## chalcopyrite zinc germanium arsenide, at 600 K
DFT (r2SCAN) results
frequency at 50% cumulative lattice thermal conductivity: 46 cm^-1
frequency at 90% cumulative lattice thermal conductivity: 113 cm^-1